## tetragonal TiVCrMn [P4mm], (110) surface plane, d_slab = 6.1 Å
SevenNet-0 (machine-learned potential) results
E_surf: 2.65 J/m2